DFT results

Formula	Space group	System	Theory	Remark	Result
Sb<sub>2</sub>Se<sub>2</sub>Te	R3m	Ir on the Sb site (IrSb) (next to 6 Se), 1 in 14	HISS	-	calculated widest gap in the density of states around E<sub>F</sub> 0.595 eV; calculated ε(lowest unoccupied) − ε(highest occupied) 0.595 eV
K<sub>2</sub>TeBr<sub>4</sub>I<sub>2</sub>	I4/m	Bi on the Te site (BiTe), 1 in 4	DFT-r2SCAN	doubtful: the moment doesn't fit the electron count, so bands are partly filled on this k-mesh	total spin moment per cell 0.751 μB; highest spin magnetic moment among all atomic sites 0.093 μB
GaFeCr<sub>2</sub>N	P4/mmm	neutral Fe vacancy (VFe), 30-atom cell, from the pure elements	r2SCAN+rVV10	-	ΔE<sub>f</sub> -0.34 eV
Sc<sub>2</sub>S<sub>2</sub>Se	Immm	(100) facet, 11.1 Å film	HSE12s	-	ionisation energy 5.66 eV
SrSn5Te6	C2/m	-	DFT-r2SCAN	-	volume 33.5 Å^3/atom
vacancy-ordered double perovskite cesium tin(IV) bromide	-	-	DFT (LDA)	-	calculated direct gap E<sub>g</sub>,dir 1.226 eV
Al2PSb	R3m	(11-20) surface, 8.2 Å film	DFT (LDA)	-	electron affinity 4.45 eV
AlIn<sub>5</sub>P<sub>4</sub>Sb<sub>2</sub>	P3m1	neutral Al-on-Sb antisite defect (AlSb) (site 2 of 2), 36-atom cell	DFT-PBEsol	-	calculated ε(lowest unoccupied) − ε(highest occupied) 0.000 eV
InMg<sub>5</sub>	Amm2	(100) facet, 8.1 Å film	r2SCAN+SOC	doubtful	DOS near E<sub>F</sub> (about ±0.2 eV) 0.341 states/eV per atom
In<sub>5</sub>Pt	I4/mcm	(100) facet, 3.5 Å film	rev-vdW-DF2	doubtful: it includes the strain energy of another functional's geometry	surface formation energy 0.69 J m-2
HoIn3	Pm-3m	Ca substituting for Ho, 1 in 8	DFT-PBEsol	-	a-axis length 4.566 Å; doped-site bond distance d<sub>avg</sub>, averaged over the 12 nearest neighbours 3.239 Å; ΔV<sub>atom</sub>/V<sub>atom</sub> 0.383 %
SnMgRbCs	Amm2	neutral Mg vacancy (VMg), 32-atom cell	DD-r2SCANH	doubtful: a hybrid seldom loses a moment, so this one has probably kept a false state from its start	calculated widest gap in the density of states around E<sub>F</sub> 0.615 eV; calculated ε(lowest unoccupied) − ε(highest occupied) 0.615 eV; total spin moment per cell 0.000 μB; highest spin magnetic moment among all atomic sites 0.225 μB
Ni<sub>3</sub>La<sub>2</sub>MgSb<sub>4</sub>	P-4m2	neutral La vacancy (VLa), 30-atom cell	r2SCAN+rVV10	-	DOS near E<sub>F</sub> (about ±0.4 eV) 0.407 states/eV per atom
CuPdHfSi<sub>2</sub>	I-4m2	-	HSE12s	-	calculated band-gap energy 0.00 eV
BiF<sub>2</sub>Cl	Cmcm	(001) facet, 3.6 Å film	HSEsol	-	calculated direct gap E<sub>g</sub>,dir 4.657 eV
kesterite ZnCu<sub>2</sub>GeTe<sub>4</sub>	-	Mn on the Zn site (MnZn), 1 in 4	MACE-MPA-0 (machine-learned potential)	-	ΔE<sub>sub</sub> 0.62 eV
Fe2Co	P-6m2	Cu substituting for Co, 1 in 18	r2SCAN+rVV10	doubtful: the cells may be in different spin or electronic states, so their differences needn't come from the stated change	ΔE<sub>sub</sub> -23.66 eV
Ga<sub>2</sub>CdSiO<sub>6</sub>	P-3m1	neutral Ga vacancy (VGa), 40-atom cell	DFT-PBEsol	-	total spin moment per cell 3 μB; highest spin magnetic moment among all atomic sites 0.760 μB
K<sub>2</sub>Mg<sub>2</sub>AsBi	P4mm	-	LDA+U	-	calculated widest gap in the density of states around E<sub>F</sub> 0.487 eV; calculated ε(lowest unoccupied) − ε(highest occupied) 0.487 eV
Ti<sub>4</sub>CP<sub>2</sub>N	P-3m1	Sb on the P site (SbP), 1 in 8	DFT-PBEsol	-	ΔE<sub>sub</sub> 2.17 eV
Bi<sub>5</sub>Y<sub>6</sub>Te	C2/m	(010) facet, 6.6 Å film	DFT (LDA)	-	E<sub>vac</sub> − E<sub>F</sub> 3.69 eV
Ag<sub>2</sub>CaSiSe<sub>4</sub>	I222	-	DFT-r2SCAN	-	a-axis length 7.077 Å; b-axis lattice constant 7.368 Å; c lattice constant 7.512 Å; theoretical density 5.085 g/cm³; average nearest-neighbor distance 2.454 Å; shortest nearest-neighbor distance 2.284 Å
ZnSc<sub>4</sub>MgO<sub>8</sub>	R3m	Li on the Zn site (LiZn), 1 in 4	GAM	-	calculated widest gap in the density of states around E<sub>F</sub> 3.979 eV; calculated ε(lowest unoccupied) − ε(highest occupied) 0.000 eV
MAX-phase GaMo<sub>2</sub>C	-	(10-10) facet, 5.3 Å film	DFT-r2SCAN	-	E<sub>vac</sub> − E<sub>F</sub> 4.54 eV